{"compound": "HfZrO4", "space_group": "Pc", "system": "C on O's site next to Sr on Hf's site, polar orthorhombic phase, Hf and Zr in alternate (001) planes, charge 0, on the O site with 2 Zr at 2.04 to 2.16 Å and 1 Hf at 2.13 Å, atom: Sr with 7 O at 2.26 to 2.87 Å, part of the defect", "method": "r2SCAN ΔSCF", "remark": "such values missed their lab check, which had only other elements", "Sr 3d core-level binding energy shift relative to substitutional Sr on the Hf site in charge state -2 [eV]": 0.68, "initial-state Sr 3d binding-energy shift with respect to the Sr_Hf defect with charge -2 [eV]": 0.70, "final-state contribution to the Sr 3d core-level shift relative to Sr on the Hf site in charge state -2 [eV]": -0.02}
{"compound": "amorphous Al2O3 film with W(110) top and bottom electrodes and 6.2 × 10¹⁴ cm⁻² of extra oxygen", "system": "Al atom (bonded to 5 O at 1.81 to 1.95 Å; bonded to the added O; 3.0 Å into the amorphous Al2O3 from the electrode's outer plane) at interstitial O (1.3 Å outside the electrode's outer plane) in a stack", "method": "LAK ΔSCF on r2SCAN geometries", "remark": "atoms' shifts narrowly missed their lab check; one small model of the interface; the stack has a lower, rebuilt form; the frozen core made Al's shifts 12% off in test molecules", "Al 2p core-level shift relative to the same atom in the defect-free structure [eV]": 0.43}
{"compound": "CH2OH on PF3-precovered Rh(111) (3.0 PF3/nm²)", "system": "1.01 nm² cell", "method": "rev-vdW-DF2", "minimum adsorbate–surface C–Rh distance [Å]": 2.06, "minimum adsorbate–surface O–Rh distance [Å]": 2.24, "d(C–H) in the adsorbate [Å]": 1.10, "d(C–O) in the adsorbate [Å]": 1.46, "d(O–H) in the adsorbate [Å]": 0.98}
{"compound": "interstitial O atom in the vicinity of the a-Al2O3/a-SiO2 interface", "system": "5.5 Å into the amorphous Al2O3 from interface 2, bonded to 1 O at charge +2, bonded to 2 Al at charge -2, Fermi level at the VBM of amorphous Al2O3, against O2 molecules", "method": "HISS", "remark": "one site in one model; the defect moves or rebonds away from this site; its depth differs with its charge; not checked against measurements", "E_form(q = -1) [eV]": 3.68}
{"compound": "α-gallium nitride", "system": "arsenic incorporated on the nitrogen sublattice complexed with beryllium incorporated on the gallium sublattice, charge +1, atom: As with 1 Be at 2.21 Å, 1 N at 2.22 Å and 3 Ga at 2.30 to 2.50 Å, part of the defect", "method": "PBEsol ΔSCF on r2SCAN geometries", "remark": "such values missed their lab check; less sure, as charge may have moved towards the hole", "As 3d core-level binding energy shift relative to substitutional As on the Ga site in charge state +2 [eV]": -3.33}
{"compound": "low-density a-SiO2", "system": "reaction Si-O + H2 → Si-H + H-O of one molecule with one Si-O bond, at one 1.62 Å bond picked for a low transition state, with the attacked Si bonded to 4 O, and the leaving O to 2 Si at an angle of 129° to the bond", "method": "r2SCAN on r2SCAN+rVV10 geometries", "remark": "not checked against measurements; the glass is a bond-switching model", "pre-reactive complex energy relative to the separated reactants (free molecule and empty glass) [eV]": -0.03}
{"compound": "post-reaction complex of the ligand exchange MoF5 + BCl3 → MoClF4 + BCl2F in the gas phase", "system": "doublet", "method": "PBE0-D3(BJ)//ωB97X-D3(BJ)", "remark": "not checked against measurements", "enthalpy minus the summed enthalpies of the isolated reactants, all at 298 K [kJ mol⁻¹]": -66.8}
{"compound": "amorphous SiC:H with a hydrogen content of 42 at.% (simulation cell Si40C44H60)", "system": "reaction Si-H + CH3OH → Si-OCH3 + H2 of one molecule with one Si-H bond, at one 1.48 Å bond picked as typical, with the attacked Si bonded to 1 H, 1 C and 2 Si, and the leaving H to 1 Si", "method": "r2SCAN on r2SCAN+rVV10 geometries", "remark": "the same calculation in r2SCAN+rVV10 missed its lab check on reaction energies; the glass is a bond-switching model", "overall reaction energy from the separated molecule and glass to the reacted glass and gaseous by-product (negative if exothermic) [eV]": 0.59}